Calculated properties

r2SCAN on HSE06 geometries predicts that B-site Mg in BN (#216) (charge +1, spin 1, about C3v symmetry, nucleus: B with 4 N at 1.56 to 1.57 Å, 2.77 Å from the atom with the most spin, mean of 3 alike) (remark: probably depends on the cell's size; in a test radical the isotropic part was over 25% off the all-electron value) has an a_iso(¹¹B) of -2.65 MHz and an axial part b of the boron-11 hyperfine tensor (where A∥ = a + 2b) of 0.20 MHz.